Calculated properties

According to DFT-PBEsol, a Cd dopant on an Ag site in AgCN4H4 in P-1 (substituted fraction x = 1/4) (remark: doubtful: it includes the strain energy of another functional's geometry) has a substitution energy of 0.4 eV.

At the PBEsol+DMFT level, CoNiCu2 in P-6m2 shows a maximum long-time d-shell magnetic moment in the paramagnetic phase of 1.050 μB and a max. instantaneous d moment of 1.665 μB.

At the DFT-r2SCAN level, a neutral Pb vacancy (4-fold site) in Pb4F7I in Cmcm (24-atom cell) (remark: doubtful: the moment doesn't fit the electron count, so bands are partly filled on this k-mesh) shows a total spin magnetic moment of the cell of 1.501 μB and a maximum site-projected spin moment of 0.557 μB.

According to DFT-r2SCAN, GeSc4SnTe8 in C222 has a calculated band gap Eg of 0.5 eV.

At the DFT-HSE06 level, Al6AsN5 in P31m shows a median optical transition energy E_med of 8.191 eV.

According to PET-OMat-S (machine-learned potential), Br6K2V in Fm-3m has a B0 of 12 GPa.

At the DFT-PBEsol level, Si substituting for In (site 2 of 3) in Ca2AgIn8 in P4/mmm (1 in 32) shows a density of states within about 0.4 eV of the Fermi energy of 0.431 states/eV per atom.

At the DFT-r2SCAN level, AgLa8Rh5 in I-4 shows a density of states within about 0.4 eV of the Fermi energy of 0.605 states/eV per atom.

According to DFT-PBEsol, a 2D form of manganese disulfide (MnS2) has a work function Φ of 5.7 eV.

At the DFT-PBEsol level, the (001) surface of Sr2SiF8 in C2/m (4.4 Å film) shows a calculated minimum direct band gap of 6.495 eV.

At the DFT-r2SCAN level, Al3Cu2In in Fmm2 shows a density of states within about 0.4 eV of the Fermi energy of 0.326 states/eV per atom and an alloy formation enthalpy from the I4/mcm parent compounds Al2Cu and In2Cu of 67.00 meV atom⁻¹.

At the SevenNet-l3i5 (machine-learned potential) level, the (10-10) surface of Sc3Pt2 in P-3m1 (3.9 Å film) shows a specific surface energy of 1.3 J/m^2.